First-principles data

HSE06 hybrid DFT predicts that La6SeSO6 (R3) has a calculated band gap of 0.8 eV. r2SCAN meta-GGA gives the BaSr₂RhO₅ (100) surface (Immm, no. 71) (7.6 Å film) (remark: doubtful: the gap is so narrow that the bands may be crossed or inverted) a calculated band gap of 0.1 eV.